Calculated properties

[DFT-PBEsol] W5Ge3 (P63/mcm), +0.5% biaxial strain in the (10-10) plane: volume = 15.2 Å³/atom
[DFT-r2SCAN] delta-TiCu (P4/mmm), +3.6% uniaxial strain along [100] (remark: without LO-TO splitting): top optical phonon = 239 cm-1
[HSE06@PBE] Cs2Te (P63/mmc): theoretical smallest direct gap = 2.649 eV; vs lab value: Cs2Te (Pnma): band gap = 3.3 eV
[DFT-PBEsol] WAs (P63mc): volume = 16.9 Å³/atom